{"formula": "CdAg3", "sg": "Cmcm", "xc": "r2SCAN+D3(BJ)", "remark": "doubtful: it includes the strain energy of another functional's geometry", "E_form [eV atom⁻¹]": 0.0}
{"formula": "monoclinic HfTaSnS₆", "sg": "Cm", "xc": "DFT-LDA", "remark": "doubtful: it includes the strain energy of another functional's geometry", "E_form [eV atom⁻¹]": -1.2}